Computed values

Compound	Case	Method	Remark	Defect-induced shift in the Hf 4f binding energy of the same atom [eV]
a-HfO2-coated a-SiO2	Hf atom (bonded to 6 O at 1.98 to 2.20 Å; 3.7 Å from the defect's centre; 3.5 Å into the amorphous HfO2 from the interface) at interstitial H (charge +1; 4.0 Å into the amorphous HfO2 from the interface) in a stack	r2SCAN ΔSCF on HSE06 geometries	atoms' shifts narrowly missed their lab check; one small model of the interface; includes a wider rearrangement of the stack; the frozen core made Hf's shifts 21% too large in test molecules	0.15